Simulation summary

| formula | symmetry | theory | result |
|---|---|---|---|
| ZrOS | Pnma, no. 62 | HSE06 with independent particles, at long wavelengths | long-wave birefringence by independent particles on HSE06's bands 0.066; long-wave refractive index by independent particles on HSE06's bands 2.67 |
| MnSc2Se2S2 | Cm | HSE06 with independent particles, at long wavelengths | long-wave birefringence by independent particles on HSE06's bands 0.065; long-wave refractive index by independent particles on HSE06's bands 2.63 |
| Al4GeSiTe2 | Cm | HSE06 with independent particles, at long wavelengths | long-wave birefringence by independent particles on HSE06's bands 0.136; long-wave refractive index by independent particles on HSE06's bands 3.12 |
| SrLaO2(O2) | Cm | HSE06 with independent particles, at long wavelengths | long-wave birefringence by independent particles on HSE06's bands 0.134; long-wave refractive index by independent particles on HSE06's bands 1.84 |
| Y3NbO7 | C222_1, no. 20 | HSE06 with independent particles, at long wavelengths | long-wave birefringence by independent particles on HSE06's bands 0.058; long-wave refractive index by independent particles on HSE06's bands 1.98 |
| Li3LuAt6 | C2, no. 5 | HSE06 with independent particles, at long wavelengths | long-wave birefringence by independent particles on HSE06's bands 0.015; long-wave refractive index by independent particles on HSE06's bands 2.19 |
| AgFeS2 | I-42d | HSE06 with independent particles, at long wavelengths | long-wave birefringence by independent particles on HSE06's bands 0.013; long-wave refractive index by independent particles on HSE06's bands 2.74 |
| BiRuF6 | R-3, no. 148 | HSE06 with independent particles, at long wavelengths | long-wave birefringence by independent particles on HSE06's bands 0.017; long-wave refractive index by independent particles on HSE06's bands 1.70 |
| CuAl2AsSe2 | I-4m2, no. 119 | HSE06 with independent particles, at long wavelengths | long-wave birefringence by independent particles on HSE06's bands 0.027; long-wave refractive index by independent particles on HSE06's bands 2.56 |
| CsSi8H | P2_1/m, no. 11 | HSE06 with independent particles, at long wavelengths | long-wave birefringence by independent particles on HSE06's bands 0.155 |